Q: What does GAM give for HfPtS4 (space group C2/m)?
A: The theoretical smallest direct gap is 0.995 eV.

Q: What does DFT-HSE06 give for Dy3Li3Si2Ge (space group P-62m)?
A: The net magnetization is 1.67 μB per atom.

Task: estimate the DFT-r2SCAN result for Rb2GeClBr5 (space group I4mm) ((001) plane strained biaxially by +2.4%).
Answer: strain energy 1.867 meV atom⁻¹ and average in-plane stress (tensile positive) 0.393 GPa

Task: estimate the PBEsol+DMFT result for Sc2MnNi2 (space group Immm) (remark: not the ground state).
Answer: maximum long-time d-shell magnetic moment in the paramagnetic phase 3.336 Bohr magnetons and instantaneous d-shell moment (maximum over sites) 3.516 Bohr magnetons

Q: What does DFT (LDA) give for rock-salt TiC (space group Fm-3m) (-0.5% uniaxial strain along [110])?
A: The DOS within ~0.2 eV of EF is 0.153 states/eV per atom and the ⟨vF⟩ is 5.466 10⁵ m/s.

Task: estimate the HSE03 result for CuCo5 (space group Cmmm) (+2.25% biaxial strain in the (100) plane).
Answer: theoretical band gap Eg 0.00 eV

Task: estimate the LDA+U result for BaNiC2O6 (space group R-3m) (remark: not the ground state).
Answer: maximum spin magnetic moment on a single atom 1.813 Bohr magnetons

Q: What does PET-OMat-S (machine-learned potential) give for Ag2AuSn (space group P3m1)?
A: The ΔHf is 0.04 eV/atom.

Q: What does SevenNet-0 (machine-learned potential) give for Pt2Ni3Pb4 (space group P3m1) ((0001) plane strained biaxially by -2.25%)?
A: The strain energy is 9.160 meV atom⁻¹ and the average in-plane stress (tensile positive) is -3.300 GPa.

Q: What does DFT-PBEsol give for K2YBiS4 (space group P2/m) (remark: without LO-TO splitting)?
A: The highest-frequency Γ mode without LO–TO splitting is 262 1/cm.

Q: What does DFT-HSE06 give for In2Hf2O7 (space group C2/m)?
A: The density is 6.984 g/cm³, the nearest-neighbor distance averaged over all atoms is 1.988 angstrom, the lattice parameter a is 6.752 angstrom, the cell length b is 9.107 angstrom, the c-axis length is 5.492 angstrom and the β angle of the conventional unit cell is 100.3 deg.

Q: What does PET-OMAD-S (machine-learned potential) give for AuLi2 (space group I41/amd)?
A: The V/N is 15.1 Å³ per atom.

Q: What does r²SCAN+rVV10+SOC give for SrPdPb3 (space group I4mm) (on the lattice of SrPdSn3) (remark: doubtful)?
A: The DOS within ~0.2 eV of EF is 0.272 states/eV per atom.

Measurements on unstrained SiC (phase not stated) find a hole mass of 1 m_e.
Task: estimate the DFT-PBEsol result for 33R-SiC (space group R3m) (+2.4% biaxial strain in the (10-10) plane, other dimensions held).
Answer: hole eff. mass (directional harmonic avg.) 0.650 m_0, strain energy 20.32 meV atom⁻¹ and average in-plane stress (tensile positive) 12.55 GPa

Task: estimate the DFT-r2SCAN result for NaLi3Ta4O12 (space group Im-3) (remark: doubtful).
Answer: me* 0.53 m_0

Task: estimate the r²SCAN+rVV10 result for MoPt2Se3Te3 (space group P3m1).
Answer: lattice parameter a 3.746 angstrom, c-axis length 17.55 angstrom, density 8.608 g/cm³ and nearest-neighbor distance averaged over all atoms 2.618 angstrom